DFT results

Compound; System; Theory; Remark; Bond strength (BDE, 0 K) [eV]
gas-phase dissociation SiMe2F → SiMeF + CH3; -; B2GP-PLYP-D3(BJ)//ωB97X-D3(BJ); not checked against measurements; 2.35
gas-phase dissociation GeMe(OMe)3 → Ge(OMe)3 + CH3; -; PBE0-D3(BJ)//ωB97X-D3(BJ); not checked against measurements; 3.33
dissociation of gaseous SiCl2(AsH3) into SiCl2 and AsH3; -; PBE0-D3(BJ)//ωB97X-D3(BJ); not checked against measurements; 0.33
splitting of a free SiHFCl2 molecule into neutral SiHCl2 and F fragments; -; PBE0-D3(BJ)//ωB97X-D3(BJ); not checked against measurements; 6.37
gas-phase dissociation SH(NEtMe) → S(NEtMe) + H; -; B2GP-PLYP-D3(BJ)//ωB97X-D3(BJ); not checked against measurements; 2.79
the gas-phase dissociation RuCl(CO) → Ru(CO) + Cl; -; ωB97M-V//ωB97X-D3(BJ); "not checked against measurements; a ground state's spin is unsure"; 3.57
the gas-phase dissociation BCl(NH2) → B(NH2) + Cl; -; CCSD(T)//ωB97X-D3(BJ); not checked against measurements; 3.60
gas-phase dissociation WCl5(OiPr) → WCl5 + OiPr; -; ωB97M-V//ωB97X-D3(BJ); not checked against measurements; 2.74
dissociation of gaseous Mo(CO)2(NH3) into Mo(CO)2 and NH3; -; CCSD(T)//ωB97X-D3(BJ); "not checked against measurements; some of this molecule's thresholds have a large triples correction; a ground state's spin is unsure"; 1.38
splitting of a free CHBr3 molecule into neutral CHBr2 and Br fragments; -; ωB97M-V//ωB97X-D3(BJ); not checked against measurements; 2.49
the gas-phase dissociation nPrCOOH → nPr + HOCO; parent molecule: butyric acid; ωB97M-V//ωB97X-D3(BJ); not checked against measurements; 4.05
gas-phase dissociation Si(NMe2)3(OH) → Si(NMe2)2(OH) + NMe2; -; ωB97M-V//ωB97X-D3(BJ); not checked against measurements; 4.35
the gas-phase dissociation MoO2F2 → MoO2F + F; -; CCSD(T)//ωB97X-D3(BJ); "not checked against measurements; some of this molecule's thresholds have a large triples correction"; 5.60
the gas-phase dissociation Mo(NtBu)2(NMe2) → Mo(NtBu)(NMe2) + NtBu; -; B2GP-PLYP-D3(BJ)//ωB97X-D3(BJ); not checked against measurements; 5.28
dissociation of gaseous Mo(C2H4)(CO)3 into Mo(C2H4)(CO)2 and CO; -; PBE0-D3(BJ)//ωB97X-D3(BJ); not checked against measurements; 2.04
the gas-phase dissociation CoCp(CO)(NH3) → CoCp(NH3) + CO; -; ωB97M-V//ωB97X-D3(BJ); "not checked against measurements; a ground state's spin is unsure"; 0.99
splitting of a free WO2I2 molecule into neutral WOI2 and O fragments; -; ωB97M-V//ωB97X-D3(BJ); not checked against measurements; 6.75
gas-phase dissociation SrCp → Sr + Cp; -; r²SCAN-D4//ωB97X-D3(BJ); not checked against measurements; 3.20
gas-phase dissociation SiH(NHMe) → Si(NHMe) + H; -; B2GP-PLYP-D3(BJ)//ωB97X-D3(BJ); not checked against measurements; 3.13
gas-phase dissociation BMe2(NH3) → BMe(NH3) + CH3; -; CCSD(T)//ωB97X-D3(BJ); not checked against measurements; 3.59
splitting of a free LaOCl molecule into neutral LaO and Cl fragments; -; CCSD(T)//ωB97X-D3(BJ); not checked against measurements; 4.79
gas-phase dissociation Sn(NMe2) → Sn + NMe2; -; CCSD(T)//ωB97X-D3(BJ); "not checked against measurements; an atom's spin-orbit lowering may be too small"; 2.58
splitting of a free CCl2I molecule into neutral CClI and Cl fragments; -; B2GP-PLYP-D3(BJ)//ωB97X-D3(BJ); not checked against measurements; 3.03
the gas-phase dissociation InH(NH2) → In(NH2) + H; -; B2GP-PLYP-D3(BJ)//ωB97X-D3(BJ); not checked against measurements; 0.92
gas-phase dissociation Ru(C4H6) → Ru + 1,3-C4H6; ligand: butadiene; B2GP-PLYP-D3(BJ)//ωB97X-D3(BJ); "not checked against measurements; an atom's spin-orbit lowering may be too small"; 2.55
gas-phase dissociation MeNH2 → CH2NH2 + H; parent molecule: methylamine; PBE0-D3(BJ)//ωB97X-D3(BJ); not checked against measurements; 3.75
the gas-phase dissociation PHMe → PMe + H; -; PBE0-D3(BJ)//ωB97X-D3(BJ); not checked against measurements; 3.11
dissociation of gaseous RuF(CO) into RuF and CO; -; r²SCAN-D4//ωB97X-D3(BJ); not checked against measurements; 2.46
splitting of a free GeH3(SH) molecule into neutral GeH2(SH) and H fragments; -; PBE0-D3(BJ)//ωB97X-D3(BJ); not checked against measurements; 3.29
dissociation of gaseous B2(OH)4 into HOBB(OH)2 and OH; parent molecule: tetrahydroxydiboron; ωB97M-V//ωB97X-D3(BJ); not checked against measurements; 6.33
the gas-phase dissociation WF5(OSiMe3) → WF5 + OSiMe3; -; B2GP-PLYP-D3(BJ)//ωB97X-D3(BJ); not checked against measurements; 4.94
the gas-phase dissociation GeH2(vinyl) → GeH2 + C2H3; -; PBE0-D3(BJ)//ωB97X-D3(BJ); not checked against measurements; 2.63